Calculated properties

* rs-Ga0.75Sc0.25N with 12.5 cation% In, zero pressure, one Ga30Sc12In6N48 SQS: r2SCAN+rVV10 mean Bader charge of Ga 1.70 e, mean Bader charge of Sc 1.93 e, mean Bader charge of In 1.69 e, mean Bader charge of N -1.75 e
* aluminium oxide, recoiling Al atom, α-Al2O3 structure type, 6 coordinating O atoms, supercell of 190 atoms at 0 K, launched along [1 -0.1 -0.9 0.02] with 88.7 eV of kinetic energy, 42° from the vector to a coordinating atom, Al atom 2.8 Å ahead lying 0.5 Å off the recoil line, individual trajectory: RPBE on r2SCAN geometries (remark: not checked against measurements) energy stored in the relaxed damage 7.52 eV
* Σ9 (221)[1-10] symmetric tilt grain boundary in CsCl-type NiAl, elongated perpendicular to the interface at 0 K, in-plane lattice constrained, 56-site bicrystal, least width 4.0 Å, interfaces separated by 14 Å, 450 eV cutoff: PBEsol (remark: not checked against measurements; a lower structure of the boundary may exist; usually a few % past an instability) ideal tensile strength (the highest normal stress) 22.3 GPa
* wurtzite AlN with Zn on 18.8% of the cation sites and compensating vacancies on 6.25% of the N sites, stress-free, one quasi-random Al39Zn9N45 cell: HSE06 on r2SCAN+rVV10 geometries (remark: this method missed its lab check) theoretical band gap (counting any defect levels) 2.05 eV
* O-Ru(PhEt)(Et-chd·H)* on a-TiO2 (4.1 OH per nm²), formed by reaction of Ru(PhEt)(Et-chd) with O-H*, reaction Ru(PhEt)(Et-chd·H)* + H2 → Ru(Et-chd·H)(H2)* + PhEt (with the co-reactant's H-H bond parted), cell footprint 1.46 nm²: optB88-vdW//r2SCAN+rVV10 (remark: not checked against measurements; one patch of a glass that a learned potential made; the precursor's own reaction is doubtful) reaction energy (from the separated reactants to the separated products) 1.14 eV
* gaseous TaF2(OH)⁻, doublet, anion of: difluoro(hydroxo)tantalum: ωB97X-D3(BJ) Ta-F distance (center to ligand) 1.916 Å, Ta-O distance 1.963 Å, F-Ta-F angle 147 degrees, smallest F-Ta-O angle 106 degrees, largest F-Ta-O angle 107 degrees
* Lu3Ir (space group Pnma, no. 62), structure optimized with r2SCAN, axes chosen so that b > a > c: r2SCAN+SOC product ρλ of resistivity and mean free path (constant mean free path, along a) 44.0 ×10⁻¹⁶ Ω m², product ρλ of resistivity and mean free path (constant mean free path, along b) 37.0 ×10⁻¹⁶ Ω m², product ρλ of resistivity and mean free path (constant mean free path, along c) 38.2 ×10⁻¹⁶ Ω m², product ρλ of resistivity and mean free path (constant mean free path, from the conductivity's mean over directions) 39.5 ×10⁻¹⁶ Ω m²
* neutral K atom interacting with a neutral Cr atom in vacuum, lowest state found, φ defined by V(r) = (Z_1Z_2e²/4πε_0r)φ(r): scalar-relativistic r2SCAN (remark: not checked against measurements) screening function (0.5 Å apart) 0.0692, screening function (0.6 Å apart) 0.0486, screening function (0.7 Å apart) 0.0326, screening function (0.8 Å apart) 0.0218, screening function (0.9 Å apart) 0.0156, screening function (1 Å apart) 0.0115